Simulation summary

K2PtCl6-type Rb2MoBr6
functional: r²SCAN+U+rVV10 shifted to the HSE06 gap
coefficient of direct absorption for 589 nm light: 9.1 per μm
photovoltaic efficiency limit of a 0.5 μm film from direct optical transitions: 15.9 %

PtAsP (space group P213, no. 198)
functional: r²SCAN shifted to the HSE06 gap
coefficient of direct absorption for 589 nm light: 21 per μm
photovoltaic efficiency limit of a 0.5 μm film from direct optical transitions: 14.8 %

NaCu6InO8 (space group Pm-3, no. 200)
functional: r²SCAN shifted to the HSE06 gap
coefficient of direct absorption for 589 nm light: 0.00 per μm
photovoltaic efficiency limit of a 0.5 μm film from direct optical transitions: 5.7 %

Cs2AgAsI6 (space group Fm-3m, no. 225)
functional: r²SCAN shifted to the HSE06 gap with spin–orbit coupling
coefficient of direct absorption for 589 nm light: 26 per μm
photovoltaic efficiency limit of a 0.5 μm film from direct optical transitions: 10.2 %

full-Heusler Na2TlSb
functional: r²SCAN+rVV10 shifted to the HSE06 gap
coefficient of direct absorption for 589 nm light: 120 per μm
photovoltaic efficiency limit of a 0.5 μm film from direct optical transitions: 22.8 %

MgTiIrIn (space group F-43m, no. 216)
functional: r²SCAN shifted to the HSE06 gap
coefficient of direct absorption for 589 nm light: 45 per μm
photovoltaic efficiency limit of a 0.5 μm film from direct optical transitions: 20.3 %

LiHfNiAl (space group F-43m)
functional: r²SCAN shifted to the HSE06 gap
coefficient of direct absorption for 589 nm light: 74 per μm
photovoltaic efficiency limit of a 0.5 μm film from direct optical transitions: 16.8 %

half-Heusler LiAlSn
functional: r²SCAN shifted to the HSE06 gap
coefficient of direct absorption for 589 nm light: 34 per μm
photovoltaic efficiency limit of a 0.5 μm film from direct optical transitions: 3.8 %

Fr2AgBiI6 (space group Fm-3m, no. 225)
functional: r²SCAN+rVV10 shifted to the HSE06 gap
coefficient of direct absorption for 589 nm light: 0.00 per μm
photovoltaic efficiency limit of a 0.5 μm film from direct optical transitions: 7.5 %

cubic GeV4S8
functional: r²SCAN shifted to the HSE06 gap
coefficient of direct absorption for 589 nm light: 10 per μm
photovoltaic efficiency limit of a 0.5 μm film from direct optical transitions: 27.6 %

Tl2CdVF6 (space group Fm-3m, no. 225)
functional: r²SCAN+U shifted to the HSE06 gap
coefficient of direct absorption for 589 nm light: 0.15 per μm
photovoltaic efficiency limit of a 0.5 μm film from direct optical transitions: 6.1 %

HfRuZn4 (space group F-43m, no. 216)
functional: r²SCAN shifted to the HSE06 gap
coefficient of direct absorption for 589 nm light: 37 per μm
photovoltaic efficiency limit of a 0.5 μm film from direct optical transitions: 20.1 %

Rb2AgFeBr6 (space group Fm-3m, no. 225)
functional: r²SCAN+U+rVV10 shifted to the HSE06 gap
coefficient of direct absorption for 589 nm light: 0.49 per μm
photovoltaic efficiency limit of a 0.5 μm film from direct optical transitions: 14.1 %

Cs4AgCa3F12 (space group Im-3m)
functional: r²SCAN shifted to the HSE06 gap
coefficient of direct absorption for 589 nm light: 0.00 per μm
photovoltaic efficiency limit of a 0.5 μm film from direct optical transitions: 5.0 %

Ca4Ru6O19 (space group I23, no. 197)
functional: r²SCAN shifted to the HSE06 gap
coefficient of direct absorption for 589 nm light: 13 per μm
photovoltaic efficiency limit of a 0.5 μm film from direct optical transitions: 26.9 %

LiGdNiPb (space group F-43m, no. 216)
functional: r²SCAN shifted to the HSE06 gap
coefficient of direct absorption for 589 nm light: 55 per μm
photovoltaic efficiency limit of a 0.5 μm film from direct optical transitions: 7.3 %